First-principles data

Crystal & Symmetry & Case & Functional & Remark & Result & observed \\
\hline
rhombohedral Pt$_{5}$Cu$_{2}$Ni & R$\bar{3}$m & - & BEEF-vdW & doubtful: it includes the strain energy of another functional's geometry & formation energy 0.03 eV/atom & - \\
tetragonal TaTiV$_{2}$Pd$_{12}$ & I4/mmm & - & DFT-r2SCAN & doubtful: the average over energy may be far from the value at the Fermi level itself, and can even change the other way & spin polarisation in the vicinity of the Fermi level 67.83 % & - \\
V4Mn & R-3m & on the lattice of V4W & DFT-PBEsol & - & mean density of states in a window of roughly ±0.2 eV centred on E$_{F}$ 1.269 states/eV per atom & - \\
orthorhombic NbVN$_{2}$ & Pmm2 & +1% uniaxial deformation along [010] & DFT-r2SCAN & - & average volume per atom 9.8 Å³ per atom & - \\
trigonal PdAs$_{2}$O$_{6}$ (palladium metaarsenate) & P$\bar{3}$1m & - & DFT-r2SCAN & - & average volume per atom 10.5 Å³ per atom & - \\
orthorhombic Ca$_{3}$ZrTiRuO$_{9}$ & Amm2 & - & DFT-PBEsol & doubtful & average volume per atom 12.1 Å³ per atom & - \\
rhombohedral MgBiF$_{6}$ & R$\bar{3}$m & P = 8 GPa & SCAN & - & mean density of states in a window of roughly ±0.2 eV centred on E$_{F}$ 0.308 states/eV per atom & - \\
orthorhombic Pb$_{3}$O$_{4}$ (lead(II,IV) oxide) & Pbam & P = 3 GPa & DFT-HSE06 & - & calculated band gap 1.86 eV & Pb3O4 (red lead, P42/mbc) at ambient pressure: band gap 2.25 eV \\
Au6Si & R-3 & - & DFT-PBEsol & - & mean density of states in a window of roughly ±0.2 eV centred on E$_{F}$ 0.284 states/eV per atom & - \\
La3Cu & Imm2 & - & DFT-r2SCAN & - & average volume per atom 30.3 Å³ per atom & - \\
trigonal Cu$_{6}$Hf$_{2}$ZrAs$_{6}$ & P$\bar{3}$1m & - & SOGGA11 & - & calculated band gap 0.00 eV & - \\
tetragonal MnRhPt$_{6}$ & I4/mmm & - & PBEsol+DMFT & - & largest screened d-shell local moment in the paramagnetic phase 4.136 μB; largest instantaneous d-shell magnetic moment 4.222 μB & - \\